Task: estimate the r²SCAN+rVV10 result for a neutral silver-site vacancy in Co5NiAgCu (P2) (calculated in a cell of 32 atoms).
Answer: density of states N(E) averaged over approximately E_F ± 0.4 eV 0.835 states/eV per atom, spin polarisation of the electronic states near the Fermi level -68.14 %, total spin moment m_s of the cell 41.34 μB and largest local spin magnetic moment μ_spin 2.104 μB

Task: estimate the HSE06 result for an InGa4P4Sb(100) slab (Imm2) (7.9 Å thick film).
Answer: computed direct gap E_g,dir 1.795 eV